DFT results

When an O atom (bonded to 1 In and 3 Zn; 3.86 Å from the defect) at interstitial H (charge -1; as a hydroxyl; nearest metals Zn at 2.4 Å, In at 2.5 Å, Zn at 2.5 Å, Zn at 2.9 Å and Ga at 3.1 Å) in a-InGaZnO$_{4}$ (low density, 4.75 g/cc) is calculated with HSE06 on r2SCAN geometries (remark: such values missed their lab check; a learned potential made the glass; metals trap two of the electrons, and in HSE06 such forms are almost never as stable as charge +1), the ¹⁷O quadrupole coupling constant (C_Q) is -3.70 MHz.